Simulation summary

According to optB86b-vdW, rhombohedral indium monofluoride (InF) (space group R3m, No. 160) has a net moment of 0.00 μB per atom. At the Boltzmann equation in r²SCAN+U level, hexagonal MoBO3 (space group P63/m, No. 176) (remark: without scattering by spins) shows a ratio of the best direction's lattice thermal conductivity to the worst's at 300 K by the Boltzmann equation in r2SCAN+U of 1.54, a lattice thermal conductivity in r2SCAN+U at 300 K in the worst direction of 23.5 W/(m K) and a mean lattice thermal conductivity at 300 K by the Boltzmann equation in r2SCAN+U of 27.70 W/(m K). At the r²SCAN level, orthorhombic LiNi3 (space group Imm2, No. 44) shows a largest atomic moment of 0.65 μB, a magnetisation of 0.46 T, a size of the spin polarisation at Fermi level of 55 % and a lead of parallel spins over the best other order of 40 meV per magnetic atom. At the r²SCAN level, TlGa3Al4I16 (space group P1) shows a density of 4.01 g/cm³, an energy above competing phases of 5 meV/atom and a cohesive energy of 2.57 eV/atom. According to HSE, Pd2TiO6 (space group C2/m) has a calculated least direct gap of 2.46 eV. According to a learned potential, quasi-harmonic to first order, on a structure that the potential relaxed and DFT didn't, cubic LaCo13 (space group Fm-3c, No. 226) has a mean linear thermal expansion at 300 K by a learned potential of 11.0 10⁻⁶/K, a mean linear thermal expansion from 300 to 1000 K by a learned potential of 11.6 10⁻⁶/K, a mean Grüneisen parameter at 300 K by a learned potential of 1.68, a thermal pressure coefficient at 300 K by a learned potential of 5.10 MPa/K, a thermal expansion along a at 300 K by a learned potential of 11.0 10⁻⁶/K and a thermal expansion along b at 300 K by a learned potential of 11.0 10⁻⁶/K. According to r²SCAN, rhombohedral sodium indate (NaInO2) (space group R-3m, No. 166) has a mean energy of the longitudinal polar phonons of 65 meV, an electronic permittivity behind the polarons of 3.58 and a static permittivity behind the polarons of 9.7. At the optB86b-vdW level, orthorhombic Pt4Zn3Ga (space group Pmmm, No. 47) shows a volume of 14.4 Å³ per atom. According to r²SCAN, a (11-20)-oriented surface of hexagonal PtBe4Al (space group P-6m2, No. 187) has a work function of 4.63 eV. At the r²SCAN level, Hf2N2Te (space group P-3m1) shows an energy of formation of -1.63 eV per atom. At the r²SCAN+rVV10 level, the (130) surface of ZrNiAl2 (space group Cmcm) (no spin) shows a work function of 4.11 eV. At the r²SCAN+rVV10 level, tetragonal SbNF10 (space group P4/n, No. 85) shows a volume of 13.2 Å³ per atom. According to r²SCAN, GeSi5 (space group Pbam) (carriers: electrons, per-atom: 0.1) has a superconducting temperature with 0.1 electrons per atom in r2SCAN of 0.7 K, a superconducting temperature by anisotropic theory with 0.1 electrons per atom in r2SCAN of 0.8 K, an electron-phonon coupling λ with 0.1 electrons per atom in r2SCAN of 0.40 and a logarithmic mean energy of the phonons that couple with 0.1 electrons per atom in r2SCAN of 20.6 meV. According to r²SCAN, luzonite-type InGa3N4 has a density of 6.37 g/cm³, an energy above competing phases of 53 meV/atom and a cohesive energy of 4.20 eV/atom. According to r²SCAN, hexagonal ThAu2 (space group P6/mmm, No. 191) has a logarithmic mean energy of the phonons that couple in r2SCAN of 7.8 meV and a product of λ and the phonons' mean square energy of 32 meV². According to strained cells' levels (r²SCAN, without spin-orbit coupling), rhombohedral Zn2Ga3RhO8 (space group R-3m, No. 166) (temperature: 300, bands: hse06, carriers: electrons, doping: 19) has an electrons' deformation potential of 7.3 eV. According to Meep, on r²SCAN+rVV10, monoclinic Ag3Ru4Te8SBr (space group P21, No. 4) (gap: own, wavelength: 365, period: 100, width: 30, height: 150) has a wire-grid extinction ratio at 365 nm of 43.5 dB and a wire-grid transmittance at 365 nm of 62 %. According to r²SCAN, orthorhombic CaMg5Ta2O2N6 (space group Imm2, No. 44) has an energy of formation of -1.66 eV per atom. At the r²SCAN level, monoclinic ScTi3N3 (space group Cm, No. 8) (spin-orbit: if heavy) shows a logarithmic mean energy of the phonons that couple of 38.8 meV, a London penetration depth without defects in r2SCAN, with any correction for spin-orbit coupling of 70 nm, a coherence length without defects in r2SCAN, with any correction for spin-orbit coupling of 1471 nm and a product of λ and the phonons' mean square energy in r2SCAN, with any correction for spin-orbit coupling of 755 meV². At the r²SCAN level, orthorhombic Li2In3Si2As (space group Imm2, No. 44) shows an energy of formation of -0.24 eV per atom. According to r²SCAN, rhombohedral Pb2ZrGeO6 (space group R3m, No. 160) has an energy of formation of -2.14 eV per atom. At the Boltzmann equation in r²SCAN+U level, orthorhombic Cs2Cu2Mo3O12 (space group P212121, No. 19) (temperature: 300) shows a mean width of the phonons, as a share of their frequency, in r2SCAN+U at 300 K of 27.8 %. According to r²SCAN, rhombohedral CaLuHf2N4 (space group R-3m, No. 166) has a width of the clear window above the lowest plasmon of 1.00 eV, a width of the hyperbolic range of photon energy of 0.02 eV, a chroma C* of 30, a lightness L* of 34, a redness a* of 11 and a yellowness b* of -28. At the HSE06 with spin-orbit coupling where it matters, over all directions level, triclinic ZnGaF5 (space group P-1, No. 2) (carriers: electrons) shows a mean electron mass of 0.48 electron masses.